Calculated properties

Crystal	Method	Remark	Result
F-43m AlP(100) on I4mm Pb2ZrTiO6(100) [perovskite (110)]	r²SCAN+rVV10	-	shortest distance across 1.70 Å
Al3Sc(111)/rhombohedral perovskite-structured LaAlO3(10−10)	r²SCAN+rVV10	-	spacing 1.54 Å
P-6m2 WN(10-10) on Pn-3m SiC2N4(100)	r²SCAN+rVV10 with HSE06 band edges	this method failed a lab check: a barrier's change between two metals on one substrate	electron barrier 3.21 eV; hole barrier 2.35 eV
Pm-3n Nb3Pt(110) on P42/nmc HfO2(100), fit 3	r²SCAN+rVV10 with HSE06 band edges	this method failed a lab check: a barrier's change between two metals on one substrate	electron barrier 1.55 eV; hole barrier 4.76 eV
Ge2As2Te5(0001) on hexagonal MoS2(0001)	r²SCAN+rVV10	-	work of separation 0.285 J/m²; shortest distance across 3.54 Å; interface dipole -0.148 eV
MoSi2(001) on YMg(110)	r²SCAN+rVV10	-	work of separation 3.38 J/m²; shortest distance across 2.68 Å; contact potential 0.882 eV
ScGe(010) on rhombohedral BaTiO3(11-20)	r²SCAN+rVV10	this method failed a lab check: work of separation	work of separation 1.49 J/m²
rhombohedral Ga2O3(01-12) with a Pd2Si(11-21) overlayer	r²SCAN+rVV10 with HSE06 band edges	this method failed a lab check: a barrier's change between two metals on one substrate	electron barrier 1.05 eV; hole barrier 3.59 eV
Ba2Bi2O5(10-1) grown on SnTe(111)	r²SCAN+rVV10 with HSE06 band edges	-	valence offset (film less substrate) -2.47 eV; conduction offset (film less substrate) 0.00501 eV
BeO2H2(011) with a Mo2N(001) overlayer	r²SCAN+rVV10 with HSE06 band edges	this method failed a lab check: a barrier's change between two metals on one substrate	electron barrier 2.11 eV; hole barrier 5.49 eV
CaAgP(10-10) on Ge(111)	r²SCAN+rVV10	-	work of separation 2.22 J/m²; shortest distance across 2.36 Å; interface dipole -1.37 eV
Ta2Se3(10-1) on Zn2V2O7(110)	r²SCAN+rVV10	-	shortest distance across 2.17 Å; interface dipole -0.516 eV
CsBr(100) with a δ-NbN(100) overlayer	r²SCAN+rVV10 with HSE06 band edges	this method failed a lab check: a barrier's change between two metals on one substrate	electron barrier 0.967 eV; hole barrier 4.60 eV
P63/m Si3N4(11-20) on Pm-3m SrTiO3(100), fit 2	r²SCAN+rVV10 with HSE06 band edges	-	valence offset (film less substrate) -1.68 eV; conduction offset (film less substrate) 0.771 eV
Fd-3m YRh2(100) on P63mc GaN(11-20)	r²SCAN+rVV10	this method failed a lab check: work of separation	work of separation 2.65 J/m²
Fm-3m Au(111) on Fm-3m CaO(100)	r²SCAN+rVV10	-	shortest distance across 3.06 Å; interface dipole 1.63 eV